{"compound": "Sn₂Pb₄Te₃Se₃", "space_group": "No. 12", "method": "GGA-PBEsol", "calculated VBM–CBM gap [eV]": 0.0}